With LDA, we obtain for L12 Cu3Ag a bulk modulus of 175 GPa.

Calculations on Hg6S5Te (space group No. 156) with GGA-PBEsol yield a bulk modulus of 55 GPa.

With GGA-PBEsol, we obtain for AgZn2AlS4 (space group I-42m) a bulk modulus of 77 GPa.

Calculations on ordered YFe2Si1.5Ge0.5 (space group No. 38) with GGA-PBEsol yield a bulk modulus of 151 GPa.

With PET-OMAD-S (machine-learned potential), we obtain for ScZr2PdCu2Al3 (space group No. 38) a bulk modulus of 114 GPa.

Calculations on Cu2TlAlS4 (space group No. 82) with SevenNet-l3i5 (machine-learned potential) yield a bulk modulus of 69 GPa.

Calculations on BaAuZn2Sn (space group No. 107) with GGA-PBEsol yield a bulk modulus of 63 GPa.

Calculations on Ta5Pt (space group No. 12) with HSE yield a bulk modulus of 229 GPa.